Calculated properties

1. MoW3SSe7 [P3m1]: rev-vdW-DF2 ΔH_f -0.63 eV/atom